Computed values

We ran transition-state theory on r2SCAN+rVV10 on the reaction MoCl5 → MoCl4* + Cl* at a full inhibitor layer of aniline (bound by aniline + OH* → C6H6N* + H2O; 4.6 per nm²) on (-111) facet of monoclinic HfO₂ bearing 2.3 terminal and 2.3 bridging hydroxyl (OH) groups per square nanometer (surface cell area 1.31 nm², p = 10 Pa) (remark: not checked against measurements; from a constrained structure, not a true saddle; the final products' energy is unknown; with estimated vibrations) and found that its log10 of the net rate per site in s⁻¹, ignoring competing reactions (250 °C) is -53.1, its log10 of the net rate per site in s⁻¹, ignoring competing reactions (400 °C) is -41.4 and its log10 of the net rate per site in s⁻¹, ignoring competing reactions (550 °C) is -34.0.